Calculated properties

| Formula | Symmetry | Functional | Distance to the next valence band [eV] |
|---|---|---|---|
| holmium scandium oxide (Ho<sub>3</sub>ScO<sub>6</sub>) | R-3, No. 148 | DFT-r2SCAN | 0.00 |
| 2H-molybdenum ditelluride | - | r2SCAN+rVV10 | 0.04 |
| Sr<sub>4</sub>PS<sub>2</sub>Cl | I4/mmm, No. 139 | r2SCAN+rVV10 | 0.00 |
| barium strontium magnesium arsenide (BaSrMgAs<sub>2</sub>) | Cmc2<sub>1</sub>, No. 36 | r2SCAN+rVV10 | 0.00 |
| cesium lead chloride (Cs<sub>4</sub>Pb<sub>3</sub>Cl<sub>10</sub>) | I4/mmm, No. 139 | r2SCAN+rVV10 | 0.35 |
| sodium neodymium sulfide (NaNdS<sub>2</sub>) | R-3m, No. 166 | DFT-r2SCAN | 0.00 |
| barium disulfide | Immm, No. 71 | r2SCAN+rVV10 | 0.50 |
| strontium scandium gallium oxide (Sr<sub>2</sub>ScGaO<sub>5</sub>) | Cmc2<sub>1</sub>, No. 36 | DFT-r2SCAN | 0.07 |
| cesium cadmium telluride (Cs<sub>2</sub>Cd<sub>3</sub>Te<sub>4</sub>) | Ibam, No. 72 | r2SCAN+rVV10 | 0.03 |
| C<sub>10</sub>H<sub>13</sub>N<sub>2</sub>O<sub>7</sub>Re | P-1, No. 2 | r2SCAN+rVV10 | 0.00 |
| Sr<sub>3</sub>P<sub>2</sub>F | C2/c, No. 15 | r2SCAN+rVV10 | 0.00 |
| K<sub>5</sub>NpO<sub>4</sub>(O<sub>2</sub>)<sub>2</sub> | I-4, No. 82 | DFT-r2SCAN | 0.00 |
| C<sub>5</sub>H<sub>6</sub>AgClN<sub>4</sub>O<sub>6</sub> | P-1, No. 2 | r2SCAN+rVV10 | 0.54 |
| C<sub>17</sub>H<sub>14</sub>N<sub>2</sub>O | P-1, No. 2 | r2SCAN+rVV10 | 0.00 |
| RaGa(BO<sub>3</sub>)F<sub>2</sub> | P6<sub>3</sub>/m, No. 176 | DFT-r2SCAN | 0.00 |
| C<sub>13</sub>H<sub>9</sub>IN<sub>2</sub>O<sub>6</sub> | P-1, No. 2 | r2SCAN+rVV10 | 0.17 |
| ZnTa2O6 | Pbcn | DFT-r2SCAN | 0.00 |
| CaHClF<sub>2</sub> | P2<sub>1</sub>/m, No. 11 | DFT-r2SCAN | 0.00 |
| monoclinic Na4PdU3N8 | C2/m | DFT-r2SCAN | 0.45 |
| Sr<sub>2</sub>AuO<sub>2</sub>F | R-3m, No. 166 | DFT-r2SCAN | 0.02 |
| potassium copper niobium selenide (K<sub>2</sub>CuNbSe<sub>4</sub>) | Fddd, No. 70 | r2SCAN+rVV10 | 0.00 |
| copper magnesium sulfide (Cu<sub>2</sub>MgS<sub>2</sub>) | P-3m1, No. 164 | DFT-r2SCAN | 0.08 |
| cerium thorium oxide (CeTh<sub>2</sub>O<sub>6</sub>) | P-3m1, No. 164 | DFT-r2SCAN | 0.04 |
| Mg2TiSnO6 | R3 | DFT-r2SCAN | 0.00 |
| Te2O5 | P21 | DFT-r2SCAN | 0.15 |
| potassium sodium samarium chloride (K<sub>2</sub>NaSmCl<sub>6</sub>) | P2<sub>1</sub>/c, No. 14 | r2SCAN+rVV10 | 0.00 |
| reidite (zirconium silicate) | I4<sub>1</sub>/a, No. 88 | DFT-r2SCAN | 0.00 |
| Cs2NaInI4 | P2/m | r2SCAN+rVV10 | 1.21 |
| thulium silver sulfide (TmAgS<sub>2</sub>) | I4<sub>1</sub>md, No. 109 | DFT-r2SCAN | 0.00 |
| Ba3AsP | Cmmm | r2SCAN+rVV10 | 0.15 |
| InGaSeS | P-3m1, No. 164 | r2SCAN+rVV10 | 1.06 |
| barium mercury oxide (Ba<sub>2</sub>HgO<sub>3</sub>) | R-3m, No. 166 | DFT-r2SCAN | 0.00 |